Computed values

IrVGe(110) slab [F-43m, cubic] | DFT-r2SCAN | electron work function: 4.48 eV
Nb2Ti(40-1) slab [P21/m, monoclinic] | r2SCAN+rVV10 | electron work function: 3.61 eV